r²SCAN gives W<sub>2</sub>Mo<sub>2</sub>Ru<sub>3</sub>Pt in No. 35 a calculated energy band gap of 0.00 eV.